Calculated properties

| Crystal | Space group | System | Theory | Remark | Result |
|---|---|---|---|---|---|
| the second intermediate in the aqueous cleavage of the Si-Si bond of Si(OH)F-Si on an edge of a ten-atom cage cut from silicon and capped with H, as on a (100) face (a cluster model of silicon) by HF2⁻ | - | 3 further explicit waters, etchant at 1 mol/L, associative path; at this point: with the bond broken and a new group on the center | ωB97M-V/SMD//B3LYP-D4 | - | IAO charge on the central Si atom 1.65 e; intrinsic atomic orbital (IAO) charge of the departing silicon -0.38 e |
| Ga interstitial in a-Ta$_2$N | - | relaxed from the largest voids, site-averaged | RPBE on r2SCAN geometries | the same calculation in r2SCAN missed its lab check; a learned potential made the glass; other atoms move most in some hops; single hops understate the barrier to diffusion | energy barrier of the most facile single hop 2.25 eV; solution energy at the saddle point of the lowest-barrier hop, relative to bulk Ga 2.16 eV |
| cubic indium phosphide | F$\bar{4}$3m | chromium interstitial defect ($\mathrm{Cr_{i}}$) | r2SCAN+rVV10 with HSE06 band edges | a lower state may be missing; a charge may not be stable | 0–0 transition energy for electron capture starting from charge state +2 1.24 eV; Franck–Condon relaxation energy on electron trapping by the +2 charge state 0.16 eV; mean phonon energy ħω for electron capture at q = +2 32 meV; lower bound on the Huang–Rhys factor S for electron capture in charge state +2 5.0; configuration-coordinate crossing-point barrier for electron capture by the +2 charge state 1.82 eV; emission FWHM at 300 K for electron capture in charge state +2 0.23 eV |
| RhP$_3$ (rhodium triphosphide) | Im$\bar{3}$ | crystal structure from r2SCAN | r2SCAN + Boltzmann transport with a constant relaxation time | this method missed its lab check on Hall coefficients for a constant mean free path; its Fermi surface is small, so slight doping could change this greatly; the mean Hall coefficient's sign depends on the scattering that is assumed | ordinary R$_H$ at 295 K (low-field limit, negative if electron-like) 383 ×10⁻¹⁰ m³/C |